Within r2SCAN+rVV10, Ta/MgO(100) (single adatom, bare surface) (remark: functionals disagree on its spin) is found to have a distance to the nearest O atom (at its lowest site) of 1.92 Å, a height above the clean surface's outermost atom (at its lowest site) of 2.11 Å, a Bader charge (at its lowest site) of -0.12 e and a magnitude of its Hirshfeld spin moment (at its lowest site) of 0.96 μB.